First-principles data

perovskite SrTiO3 with 1 Hf for Ti in 4 formula units, (110) film at -2% biaxial strain, space group P1 by r2SCAN+rVV10 (remark: not checked against measurements; for one orientation of the dopants) => average Sr bond length 2.698 Å, min. Sr bond length 2.511 Å, effective CN of Sr atoms 10.4, maximum Sr displacement from the ideal position 0.09 Å, average Hf bond length 2.037 Å, min. Hf bond length 2.019 Å
Ruddlesden-Popper-type Sr4Ti3O10 with zirconium substituting for 1 of the titanium atoms in 2 formula units, space group C2/m, zero stress by r2SCAN+rVV10 (remark: not checked against measurements) => average Sr bond length 2.697 Å, min. Sr bond length 2.464 Å, effective CN of Sr atoms 9.7, maximum Sr displacement from the ideal position 0.09 Å, average Ti bond length 1.958 Å, min. Ti bond length 1.933 Å
Ruddlesden-Popper-type Sr2TiO4 with lead substituting for 2 of the strontium atoms in 4 formula units, stress-free P-1 cell, most stable atomic arrangement found by r2SCAN+rVV10 (remark: not checked against measurements) => average Sr bond length 2.662 Å, min. Sr bond length 2.465 Å, effective CN of Sr atoms 8.6, maximum Sr displacement from the ideal position 0.07 Å, average Pb bond length 2.527 Å, min. Pb bond length 2.363 Å
(110) superlattice composed of the perovskites SrTiO3 and BaTiO3, alternating 3 and 1 cation layers, zero stress, space group Pm by r2SCAN+rVV10 (remark: not checked against measurements) => average Sr bond length 2.760 Å, min. Sr bond length 2.703 Å, effective CN of Sr atoms 11.9, maximum Sr displacement from the ideal position 0.08 Å, average Ba bond length 2.803 Å, min. Ba bond length 2.740 Å
perovskite SrTiO3, (001) film clamped to the lattice of SrMoO3, space group Ima2 by r2SCAN+rVV10 (remark: not checked against measurements) => average Sr bond length 2.750 Å, min. Sr bond length 2.639 Å, effective CN of Sr atoms 11.3, maximum Sr displacement from the ideal position 0.12 Å, average Ti bond length 1.944 Å, min. Ti bond length 1.878 Å
Hf-substituted perovskite SrTiO3 (1 Hf on Ti sites per 8 formula units), stress-free, space group R3 by r2SCAN+rVV10 (remark: not checked against measurements) => average Sr bond length 2.731 Å, min. Sr bond length 2.560 Å, effective CN of Sr atoms 10.9, maximum Sr displacement from the ideal position 0.11 Å, average Ti bond length 1.949 Å, min. Ti bond length 1.884 Å
SrZrO3 (perovskite), (001) epitaxial film at a biaxial misfit strain of -1%, P21/m phase by r2SCAN+rVV10 (remark: not checked against measurements) => average Sr bond length 2.652 Å, min. Sr bond length 2.485 Å, effective CN of Sr atoms 7.7, maximum Sr displacement from the ideal position 0.19 Å, average Zr bond length 2.090 Å, min. Zr bond length 2.081 Å
Sn-substituted perovskite SrTiO3 (7 Sn on Ti sites per 8 formula units), stress-free P-1 structure, one SQS configuration by r2SCAN+rVV10 (remark: not checked against measurements) => average Sr bond length 2.689 Å, min. Sr bond length 2.495 Å, effective CN of Sr atoms 8.8, maximum Sr displacement from the ideal position 0.16 Å, average Sn bond length 2.052 Å, min. Sn bond length 2.039 Å
Ba-substituted perovskite SrTiO3 (4 Ba on Sr sites per 8 formula units), one quasi-random cell, (001) film clamped to the lattice of SrMoO3, space group Cc by r2SCAN+rVV10 (remark: not checked against measurements; for one orientation of the dopants) => average Sr bond length 2.766 Å, min. Sr bond length 2.669 Å, effective CN of Sr atoms 11.8, maximum Sr displacement from the ideal position 0.11 Å, average Ba bond length 2.816 Å, min. Ba bond length 2.747 Å
Sr- and O-deficient SrTiO3 perovskite (1 V_Sr and 1 V_O in 8 formula units), space group Cm, lowest-energy configuration sampled, fully relaxed at zero pressure by r2SCAN+rVV10 (remark: not checked against measurements) => average Sr bond length 2.710 Å, min. Sr bond length 2.565 Å, effective CN of Sr atoms 10.9, maximum Sr displacement from the ideal position 0.18 Å, average Ti bond length 1.931 Å, min. Ti bond length 1.802 Å
perovskite SrHfO3 with 2 Sc substituting for Hf and 1 O vacancy per 8 formula units, cell relaxed to zero stress, most favorable configuration found, in space group Pm by r2SCAN+rVV10 (remark: not checked against measurements) => average Sr bond length 2.687 Å, min. Sr bond length 2.498 Å, effective CN of Sr atoms 7.9, maximum Sr displacement from the ideal position 0.19 Å, average Hf bond length 2.077 Å, min. Hf bond length 2.056 Å
perovskite-phase SrTiO3 with Mg occupying 1 of the Ti sites and La occupying 2 of the Sr sites in 8 formula units, relaxed to zero stress, lowest-energy configuration sampled, SG P1 by r2SCAN+rVV10 (remark: not checked against measurements) => average Sr bond length 2.729 Å, min. Sr bond length 2.529 Å, effective CN of Sr atoms 10.8, maximum Sr displacement from the ideal position 0.09 Å, average La bond length 2.653 Å, min. La bond length 2.408 Å